cristobalite-like GeSe2 in I-42d, Sn on Ge's site | r2SCAN+rVV10 with HSE06 band edges (remark: such peaks were too low in GaN) | vertical emission energy for radiative hole capture by the -2 state: 1.25 eV
HfZrO4 in P-1, B on Hf's site, an ordered alloy | r2SCAN with HSE06 band edges + a polaron self-interaction correction (remark: such peaks were too low in GaN; this method missed its lab check on levels) | free-to-bound emission peak (radiative electron capture, initial q = 0): 3.00 eV
rhombohedral YOF in R$\bar{3}$m, No. 166, N$_{\mathrm{i}}$ | r2SCAN with HSE06 band edges (remark: a lower state may be missing; the guest may have taken a host atom's site; such peaks were too low in GaN) | vertical emission energy for radiative hole capture by the -3 state: 2.41 eV
polar orthorhombic HfO$_2$ in Pca2$_1$, No. 29, F$_{\mathrm{O}}$, lattice site of multiplicity 4 and Wyckoff letter a, bonded to 3 Hf and 1 O, bond lengths averaging 2.21 Å | r2SCAN with HSE06 band edges + a polaron self-interaction correction (remark: a charge may not be stable; such peaks were too low in GaN; this method missed its lab check on levels) | vertical emission energy for radiative hole capture by the 0 state: 4.38 eV
AlAs, Sn$_{\mathrm{As}}$ | r2SCAN with HSE06 band edges (remark: such peaks were too low in GaN; this method missed its lab check on levels) | free-to-bound emission peak (radiative electron capture, initial q = 0): 0.88 eV
alpha-quartz GeO2 in P3121, Zr on Ge's site | r2SCAN with HSE06 band edges + a polaron self-interaction correction (remark: such peaks were too low in GaN) | free-to-bound emission peak (radiative electron capture, initial q = +1): 2.50 eV
monoclinic ZrO2 in P21/c, Re on Zr's site | r2SCAN with HSE06 band edges (remark: such peaks were too low in GaN) | vertical emission energy for radiative hole capture by the 0 state: 1.79 eV
bromellite (BeO), N$_{\mathrm{O}}$ | r2SCAN with HSE06 band edges (remark: such peaks were too low in GaN; this method missed its lab check on levels) | free-to-bound emission peak (radiative electron capture, initial q = 0): 5.26 eV
corundum (Al$_2$O$_3$), C$_{\mathrm{Al}}$ | r2SCAN with HSE06 band edges (remark: such peaks were too low in GaN; this method missed its lab check on levels) | vertical emission energy for radiative hole capture by the 0 state: 2.61 eV
Si2ON2 in Cmc21, Ca on Si's site | r2SCAN with HSE06 band edges + a polaron self-interaction correction (remark: such peaks were too low in GaN) | free-to-bound emission peak (radiative electron capture, initial q = -1): 2.53 eV
α-Si$_3$N$_4$, Y$_{\mathrm{Si}}$, Wyckoff 6c, CN = 4 (N), d$_{avg}$ = 1.74 Å | r2SCAN with HSE06 band edges (remark: such peaks were too low in GaN; this method missed its lab check on levels) | free-to-bound emission peak (radiative electron capture, initial q = 0): 2.78 eV
ferroelectric TaLiO$_3$, B$_{\mathrm{i}}$ | r2SCAN with HSE06 band edges (remark: a lower state may be missing; such peaks were too low in GaN) | vertical emission energy for radiative hole capture by the -1 state: 3.98 eV
zinc-blende BP in F-43m, W on B's site | r2SCAN with HSE06 band edges (remark: such peaks were too low in GaN) | free-to-bound emission peak (radiative electron capture, initial q = +1): 0.98 eV
alpha-GeTe in R3m, Ru on Ge's site | r2SCAN+rVV10 with HSE06 band edges (remark: such peaks were too low in GaN; this method missed its lab check on levels) | free-to-bound emission peak (radiative electron capture, initial q = -2): 0.37 eV
Si$_2$CN$_4$ in Aea2, No. 41, Gd$_{\mathrm{Si}}$ | r2SCAN with HSE06 band edges + a polaron self-interaction correction (remark: such peaks were too low in GaN; this method missed its lab check on levels) | free-to-bound emission peak (radiative electron capture, initial q = 0): 3.55 eV
cubic La$_2$O$_3$ in Ia$\bar{3}$, No. 206, Bi$_{\mathrm{La}}$, site 8a, first coordination shell 6 × O, average site–O distance 2.45 Å | r2SCAN with HSE06 band edges (remark: such peaks were too low in GaN) | free-to-bound emission peak (radiative electron capture, initial q = +2): 2.06 eV